B1 LiCl(001) slab, 12.8-Å-thick slab by HSE06@PBE → ionization energy 8.02 eV
InGaZnO4 (R3m), (11-20) surface, 8.2 Å film by GGA-PBEsol → ionization energy 6.04 eV
orthorhombic Br1 F1 N2 Ti2 (Pmm2), 2D slab, 2-layer stack by PBE+D3(BJ) (remark: doubtful) → ionization energy 6.56 eV
rhombohedral Bi1 Na1 S2(11-20) slab (R-3m), 4.0-Å-thick slab by PBE+D3 → ionization energy 4.65 eV
MgSiO3 (C2/m), (100) surface, 5.2 Å film by GGA-PBEsol → ionization energy 6.38 eV
Sb2 Te3, 2D slab by HSE06 hybrid DFT → ionization energy 5.32 eV
trigonal In1 N3 Sc1 Y1(11-20) slab (P3m1), 10.1-Å-thick slab by r2SCAN meta-GGA → ionization energy 3.76 eV
ScAlO3 perovskite (Pnma), (001) surface, 9.8 Å film by GGA-PBEsol → ionization energy 6.39 eV